- Pca2_1 Hf<sub>0.5</sub>Zr<sub>0.5</sub>O<sub>2</sub>(111) ferroelectric capacitor with Rh(111) electrodes under short-circuit boundary conditions, 6 cation planes thick, ordered alloy, fcc Rh strained to fit the film, abrupt single-domain model, polarization counted from cubic fluorite, with 1/2 O added for each outermost cation at its top interface, polarized away from the top interface, at the interface that the polarization points away from: r2SCAN+rVV10 (remark: not checked against measurements) areal density of contacts from the film's O to the electrode's Rh 19.9 per nm², shortest length of contacts from the film's O to the electrode's Rh 1.99 Å, mean length of contacts from the film's O to the electrode's Rh 2.08 Å, areal density of contacts from the film's Hf to the electrode's Rh 11.0 per nm², shortest length of contacts from the film's Hf to the electrode's Rh 3.08 Å, mean length of contacts from the film's Hf to the electrode's Rh 3.44 Å